First-principles data

When InSc₃YN₅ (space group Imm2) is calculated with DFT (r2SCAN), the lattice parameter a is 3.269 Å, the unit-cell edge length b is 4.632 Å, the c-axis lattice parameter is 16.34 Å, the density ρ is 5.486 g/cc and the average nearest-neighbor distance ⟨dNN⟩ is 2.275 Å. We ran DFT-PBE on ordered SnS₀.₅Se₀.₅ (space group R3̄m) and found that its C44 is 43.68 GPa, its νH is 0.256, its longitudinal acoustic velocity (polycrystalline average) is 4.067 km/s, its transverse acoustic velocity vT in polycrystalline form is 2.330 km/s and its ΘD (elastic) is 258.8 K.